F₆SrTi (space group No. 148); GGA-PBEsol; bulk elastic modulus 51 GPa
Cs₆OTe₂ (space group No. 164); optPBE-vdW; bulk elastic modulus 14 GPa
Cd₂GeSb₄Si (space group No. 82); PET-MAD-S 1.6 (machine-learned potential); bulk elastic modulus 48 GPa
CuHf₂Zr₃ (space group No. 123); PET-OMat-S (machine-learned potential); bulk elastic modulus 94 GPa
Ca2SeTe (space group P-6m2); r2SCAN meta-GGA; bulk elastic modulus 35 GPa
C₂MgO₆Pb (space group No. 148); PET-OMat-S (machine-learned potential); bulk elastic modulus 81 GPa
MoNbP₄Ta₂ (space group No. 25); MACE-MPA-0 (machine-learned potential); bulk elastic modulus 195 GPa
MgNbNi₂ (space group No. 123); GGA-PBEsol; bulk elastic modulus 132 GPa
AsBa₂KO₅ (space group No. 71); GGA-PBEsol; bulk elastic modulus 78 GPa
Li₃Sr (space group No. 221); GGA-PBEsol; bulk elastic modulus 13 GPa
Au3AsSe4 (space group I-42m); GGA-PBEsol; bulk elastic modulus 70 GPa
Ba₂CdO₃ (space group No. 164); GGA-PBEsol; bulk elastic modulus 91 GPa
AuC₂STi₄ (space group No. 187); MACE-MPA-0 (machine-learned potential); bulk elastic modulus 139 GPa
Cu₂FeIr (space group No. 99); GGA-PBEsol (remark: not the ground state); bulk elastic modulus 174 GPa
LiMgRbS₂ (space group No. 119); PET-OMAD-S (machine-learned potential); bulk elastic modulus 27 GPa
BaCaPd2O6 (space group Amm2); SevenNet-l3i5+D3(BJ) (machine-learned potential); bulk elastic modulus 126 GPa
La2Zn3Al (space group Cm); PET-OMAD-S (machine-learned potential); bulk elastic modulus 56 GPa
H₆Mn₂Sr (space group No. 191); GGA-PBEsol; bulk elastic modulus 57 GPa
GeLaNO₂ (space group No. 74); GGA-PBEsol; bulk elastic modulus 188 GPa
Ca2Nb2O7 (space group C2/m); GGA-PBEsol; bulk elastic modulus 92 GPa
Y4AsSb3 (space group Cmmm); GGA-PBEsol; bulk elastic modulus 69 GPa
Cd₃Sn (space group No. 221); GGA-PBEsol; bulk elastic modulus 56 GPa
AlAs₃GaIn (space group No. 8); PET-OMAD-S+D3(BJ) (machine-learned potential); bulk elastic modulus 66 GPa
Lu₄SSe₅ (space group No. 6); GGA-PBEsol; bulk elastic modulus 40 GPa